Simulation summary

PBE+D3(BJ) gives a neutral Mg vacancy in cubic perovskite RbMgF3 (Pm-3m) (40-atom cell) a net μ_spin per cell of 1.982 Bohr magnetons and a maximum local spin moment of 0.191 Bohr magnetons.

PBE+D3(BJ) gives Si on the Ga site (site 1 of 3) in Ga₃InS₄ (P3m1) (1 in 12) (remark: doubtful) a net μ_spin per cell of 0.152 Bohr magnetons and a maximum local spin moment of 0.012 Bohr magnetons.